DFT results

rev-vdW-DF2 gives solid Fe(C7H9O)(C5H5) (C7H9O has SMILES CC(O)c1cc[cH-]c1) (molecular crystal, space group I41cd, 8 formula units per primitive cell) a mean Fe-C bond length of 2.037 Å, a shortest intermolecular O-H contact of 1.64 Å, a shortest intermolecular C-H contact of 2.56 Å and a shortest intermolecular O-O contact of 2.65 Å.